ωB97M-V//r2SCAN+rVV10 gives SiH4 on F-functionalized α-cristobalite SiO2(101) (4.9 F per nm²) (adsorbed as the whole molecule, 0.61 per square nanometre) (remark: not checked against measurements) an adsorption energy E_ads (negative = exothermic) of -0.22 eV.